DFT results

hcp La | DFT-PBE | electronic density of states near the Fermi level (within about 0.2 eV) 2.026 states/eV per atom | average vF 3.282 10⁵ m/s
Cs2N2O3S3 (space group Pm, no. 6) | SCAN (remark: doubtful: it includes the strain energy of another functional's geometry) | formation enthalpy -0.55 eV/atom
Ga3N2P (space group P3m1, no. 156) | PET-OMat-S (machine-learned potential) | formation enthalpy -0.26 eV/atom
PI3 (space group R-3, no. 148) | r2SCAN+D3(BJ) | cell length a 7.114 angstrom | c lattice constant 21.69 angstrom | ρ 4.316 g cm⁻³ | mean nearest-neighbour (NN) spacing 2.490 angstrom | shortest center-to-vertex distance in the I coordination polyhedron 2.490 angstrom | maximum distance from I to its first-shell neighbors 2.490 angstrom [observed: PI3 (hexagonal, P63): density = 4.18 g/cm³ (X-ray density)]
ordered HfS0.5Se0.75Te0.75 (space group P3m1, no. 156), +2% strain applied along the [1-100] axis | PBE+D3(BJ) | mean lateral strain ε_lat -0.412 %
MnSSe, ultrathin sheet | MS2 (remark: doubtful) | electron affinity 5.05 eV
Fe2Co4PbSi (space group R-3m), -0.5% biaxial strain in the (0001) plane | PET-OMat-S (machine-learned potential) | energy relative to the unstrained structure 0.507 meV/atom | average of the two in-plane principal stresses (tension taken as positive) -1.280 GPa
InGaP2 (space group Cm), +1.5% uniaxial strain along [100], other dimensions held | r2SCAN+D4 | calculated VBM–CBM gap 1.02 eV [observed: unstrained In0.5Ga0.5P (alloy): band gap = 1.99 eV (13 K, direct)]